Computed values

Te8 Ti3 V1 (space group R-3m) was studied in r2SCAN+D3(BJ), where its DOS within ~0.4 eV of E_F equals 0.478 states/eV per atom, its DOS spin polarization near E_F equals 36.06 % and its largest local spin magnetic moment μ_spin equals 1.787 μB.

V4GaS8 (space group F-43m) was studied in WC, where its DOS within ~0.4 eV of E_F equals 0.643 states/eV per atom.

Within r2SCAN+SOC, Ga1 Ir4 Ti1 Zn2 (space group P4/mmm) is found to have a DOS within ~0.4 eV of E_F of 0.200 states/eV per atom.

A neutral vacancy on the Fe sublattice in Au1 Fe1 Sc2 (space group P4/mmm) (supercell of 32 atoms) was studied in BEEF-vdW, where its DOS within ~0.4 eV of E_F equals 0.636 states/eV per atom.

A substitutional Fe impurity at the Ru site (next to 6 Sc and 2 Sn) in Ru3 Sc2 Sn1 (space group P-3m1) (1-in-18 replacement) was studied in HISS, where its DOS within ~0.4 eV of E_F equals 0.358 states/eV per atom, its DOS spin polarization near E_F equals -2.31 %, its net magnetic moment of the simulation cell (spin only) equals 2.417 μB and its largest local spin magnetic moment μ_spin equals 3.229 μB.

A neutral Al-on-Ti antisite in TiCrAl6 (space group P4/mmm) (32-atom cell) was studied in r2SCAN, where its DOS within ~0.4 eV of E_F equals 0.369 states/eV per atom, its DOS spin polarization near E_F equals -8.98 %, its net magnetic moment of the simulation cell (spin only) equals 8.521 μB and its largest local spin magnetic moment μ_spin equals 2.691 μB.

Within SOGGA, a substitutional In impurity at the Ge site (9-fold site) in Ge4 La1 Ni6 (space group P-6m2) (1-in-12 replacement) is found to have a DOS within ~0.4 eV of E_F of 0.590 states/eV per atom.

Within vdW-DF-cx, HfSeTe (space group Cm) is found to have a DOS within ~0.4 eV of E_F of 0.196 states/eV per atom.

A neutral Zn vacancy (site 1 of 4) in Hf3CuZn8 (space group Cm) (36-atom cell) was studied in HSE06, where its DOS within ~0.4 eV of E_F equals 0.474 states/eV per atom.

Within vdW-DF3-opt2, Ta substituting for Ti in Ti2MoGe6 (space group C222) (1 in 8) is found to have a DOS within ~0.4 eV of E_F of 0.375 states/eV per atom.

Within OFR2, Co1 Hf1 Ni1 Si3 (space group R3m) is found to have a DOS within ~0.4 eV of E_F of 0.375 states/eV per atom.

Ga substituting for Ge in TiIrGe (space group P-6m2) (1 in 12) was studied in HSE06, where its DOS within ~0.4 eV of E_F equals 0.478 states/eV per atom.

Within PBEsol, a neutral vacancy on the As sublattice (site 2 of 3) in As5 La8 S3 (space group R-3m) (supercell of 32 atoms) is found to have a DOS within ~0.4 eV of E_F of 0.476 states/eV per atom.

A neutral vacancy on the Zr sublattice (site 1 of 2) in C5 Ta2 W1 Zr2 (space group Cm) (supercell of 30 atoms) was studied in optB88-vdW, where its DOS within ~0.4 eV of E_F equals 0.245 states/eV per atom.

Within HSE06, a neutral vacancy on the Ga sublattice in Ga1 Mg1 Pd4 Zn2 (space group P4/mmm) (supercell of 32 atoms) is found to have a DOS within ~0.4 eV of E_F of 0.212 states/eV per atom.

Within rev-vdW-DF2, a substitutional Sb impurity at the Te site (site 3 of 3) in 1T'-tantalum(IV) telluride (1-in-18 replacement) is found to have a DOS within ~0.4 eV of E_F of 0.435 states/eV per atom.